{"formula": "zinc-blende GaP", "case": "Va_Ga, charge 0, spin 3/2, about Td symmetry, nucleus: Ga with 4 P at 2.36 Å, 7.16 Å from the atom with the most spin, mean of 4 alike", "xc": "r2SCAN on HSE06 geometries", "net unpaired spin inside the atomic Voronoi polyhedron [electrons]": 0.000}
{"formula": "Ge-I", "case": "N_Ge, at the measured lattice, charge 0, spin 1/2, about C3v symmetry, nucleus: Ge with 1 N at 2.12 Å and 3 Ge at 2.49 to 2.50 Å, with the most spin, mean of 3 alike", "xc": "PBEsol on HSE06 geometries", "remark": "probably depends on the cell's size; sensitive to the k-mesh", "net unpaired spin inside the atomic Voronoi polyhedron [electrons]": 0.065}
{"formula": "Si-I", "case": "W_i, charge +1, spin 1/2, about C3v symmetry, nucleus: Si with 4 Si at 2.34 to 2.38 Å and 1 W at 2.50 Å, 2.5 Å from the atom with the most spin", "xc": "PBEsol on HSE06 geometries", "remark": "sensitive to the k-mesh", "net unpaired spin inside the atomic Voronoi polyhedron [electrons]": 0.019}
{"formula": "HfZrO4", "sg": "Pc, #7", "case": "Cu_Hf, polar orthorhombic phase, Hf and Zr in alternate (001) planes, charge +1, spin 2, about C1 symmetry, nucleus: Hf with 7 O at 2.09 to 2.21 Å, 3.82 Å from the atom with the most spin", "xc": "r2SCAN on HSE06 geometries", "remark": "this charge is never the stable one; a lower, rearranged state exists", "net unpaired spin inside the atomic Voronoi polyhedron [electrons]": -0.014}